First-principles data

C13H14BrNO (P-1, triclinic); r2SCAN+rVV10; Bader volume averaged over C sites 9.7 Å^3; Bader volume averaged over H sites 6.3 Å^3; Bader volume averaged over O sites 15.7 Å^3; Bader volume averaged over N sites 13.3 Å^3; Bader volume averaged over Br sites 38.4 Å^3
K2(H6TeO6)(SeO4) (C2/c, monoclinic); r2SCAN shifted to the HSE06 gap; direct optical absorption onset E_onset at 1 μm⁻¹ 6.05 eV; calculated offset of the absorption onset above the band gap 0.34 eV; direct optical absorption onset E_onset at 10 μm⁻¹ 6.87 eV; linear absorption coefficient (direct transitions, 589 nm) 0.00 per μm; ideal solar conversion efficiency of a 0.5 micron thick PV cell without phonon-assisted absorption 0.0 %
GeP3 (R-3m); DFT-r2SCAN; real part ε_1 of the complex permittivity for 633 nm light 11; imaginary part of the relative permittivity at 633 nm 9.5
ZnSnSbAs (Cc); r2SCAN+rVV10; effective mass of holes at 13° to the c-axis 0.074 m_e; m_h* (∥ b) 0.44 m_e; hole effective mass at 13° from the normal to the bc plane 1.1 m_e
LaAg(SeO4)2 (P-3m1); DFT-r2SCAN; electron eff. mass (ab plane) 0.51 m_e; electron m* (∥ c) 0.70 m_e
Ca2Ga3Al (Cm, monoclinic); DFT-r2SCAN; bare intraband plasma frequency ħω_p 3.27 eV; minimum principal-axis bare plasma energy ħω_p,min 2.73 eV; lowest plasmon energy ħω_pl 13.16 eV; solar-weighted absorptance of an optically thick sample 43 %; fraction of daylight transmitted by a 10-nm-thick film 14 %; width of the hyperbolic frequency range 0.00 eV
AgCuF4 (P21/c, monoclinic); DFT-r2SCAN; density of states effective mass for electrons 6.3 m_e; N_C (300 K) 3.9e+20 per cm³; energy offset of the next same-spin conduction band 0.00 eV; valence-band hole effective mass 5.5 m_e; density of states effective mass of holes 5.5 m_e; N_v at room temperature 3.2e+20 per cm³
Zr4GeSb (P4/mcc); DFT-r2SCAN; elastic shear modulus 81.5 GPa; tensile modulus 199 GPa; Poisson's ratio (μ) 0.22; calculated density 7.24 g/cm3; B 120 GPa; universal elastic anisotropy (A_U) 0.11